Computed values

Within r²SCANh, double perovskite WCdBa2O6 is found to have a magnetic moment of 0.0 μ_B/atom.

Within PBE, LiMn2F6 (space group P21/c) is found to have a magnetic moment of 1.0 μ_B/atom.

Ag2Pd3O8 (space group Cm) was studied in PBEsol, where its magnetic moment equals 0.0 μ_B/atom.

Within PBE, LuTl2CsF6 (space group Pc) is found to have a magnetic moment of 0.0 μ_B/atom.